compound  system  method  remark  quadrupole coupling C_Q of ¹⁷O [MHz]  field-gradient asymmetry η
amorphous In-Ga-Zn oxide (In:Ga:Zn = 3:1:1)  O atom (bonded to 1 In, 1 Ga and 2 Zn; 3.56 Å from the defect) at interstitial H (charge -1; as H on metal; nearest metals Zn at 1.6 Å, In at 2.3 Å, In at 2.6 Å, Zn at 3.7 Å and Ga at 3.7 Å)  r2SCAN meta-GGA  such values missed their lab check; a learned potential made the glass; usually not the lowest form at this charge; includes a lasting rearrangement of the glass  -2.90  0.59